RPBE//rev-vdW-DF2 run on surface step Al(N(CH3)2)I* → AlI* + N(CH3)2* on ZrAl3(110) (D023 structure, Al-terminated) (remark: this method puts whole depositions too far uphill) finished: reaction energy for separately adsorbed reactants and products = 0.06 eV
DD-PBE0 on HSE06 geometries run on AlN, B-on-Al substitution neighboring a Li-on-Al substitution, charge 0, spin 1, about C1 symmetry, nucleus: Al with 4 N at 1.87 to 1.91 Å, 4.57 Å from the atom with the most spin finished: aluminum-27 nuclear quadrupole coupling eQV_zz/h = 5.00 MHz, integrated spin magnetization in the atom's Voronoi volume = -0.004 electrons
DFT (PBEsol) run on a-InGaZnO4 terminated by OH at an areal density of 6.9 nm⁻², band of the twist of CH2 bonded to C and N (mixed with the wag of CH2 bonded to C and N; the higher in wavenumber of 2 such; one mode per cell) at the reacting site before the step O-SiH2(NEt2)* + H2O → O-SiH2(OH)* + HNEt2 (earlier: SiH2(NEt2)2 binds at O-H and loses NEt2 as HNEt2), cell covering 1.2 square nanometres (remark: not checked against measurements; one small patch, and a learned potential made the glass) finished: per-cell infrared absorption intensity for light polarized normal to the surface = 0.0 km/mol
DFT (PBEsol) run on isolated Mg adatom at the B-type step (triangular microfacet) on Pt(111) (remark: the same calculation in r2SCAN+rVV10 missed its lab check on barriers) finished: energy barrier for adatom hops across the upper terrace = 0.130 eV, edge-diffusion activation barrier at the lower step edge (hop mechanism) = 0.237 eV, step-descent barrier by hopping, from the upper step edge = 0.471 eV, additional step-edge barrier for hopping down, taken as descent saddle energy minus terrace saddle energy = 0.412 eV, activation energy for step descent via the exchange mechanism, starting at the upper edge = 0.840 eV, Ehrlich-Schwoebel (ES) barrier, exchange mechanism, as descent saddle minus terrace saddle = 0.781 eV
r2SCAN meta-GGA run on amorphous gallium zinc oxide with an atomic Ga:Zn ratio of 5:1, O atom (bonded to 2 Ga and 1 Zn; 3.14 Å from the defect) at interstitial H (charge -1; as H on metal; nearest metals Ga at 1.6 Å, Ga at 1.7 Å, Ga at 2.8 Å, Ga at 3.0 Å and Ga at 3.1 Å) (remark: such values missed their lab check; a learned potential made the glass; usually not the lowest form at this charge) finished: C_Q (e²qQ/h) of ¹⁷O = 6.16 MHz, ηQ = 0.23
rev-vdW-DF2 run on HfO2(-111) (monoclinic, hydroxylated, terminal OH 2.3/nm², bridging OH 2.3/nm²), band of the symmetric Hf-O stretch of OH bonded to two Hf (mixed with the antisymmetric Hf-O stretch of O bonded to four Hf; one mode per cell) at the reacting site after the step O-HfCl3* + H2O → O-HfCl2(OH)* + HCl (earlier: HfCl4 binds at O-H and loses Cl as HCl), cell covering 1.3 square nanometres (remark: such values missed their lab check in r2SCAN+rVV10; the product may have lower forms; less sure, as it couples to atoms that were held) finished: harmonic vibrational frequency = 496 cm⁻¹
r2SCAN+rVV10//rev-vdW-DF2 run on the reaction Ti(CH3)(NH2)Cp2* → Ti(CH3)Cp2* + NH2* on N/Ti-terminated TiN(100) (remark: the same calculation in rev-vdW-DF2 missed its lab check; the barrier may be too low, as DFT didn't follow the whole path) finished: activation barrier relative to the adsorbed reactant = 1.02 eV
r2SCAN meta-GGA run on InN (P63mc) with Sn on 6.25% of the In sites (2.0×10²¹ cm⁻³), periodic array of neutral dopants, at the undoped r2SCAN lattice, no spin-orbit coupling (remark: the same calculation in HSE06 missed its lab check) finished: optical effective mass along the c axis (undoped host, rigid bands, same electron concentration) = 0.549 m₀, basal-plane (⊥ c) electron conductivity mass of the pristine host under equivalent rigid-band n-type doping = 0.590 m₀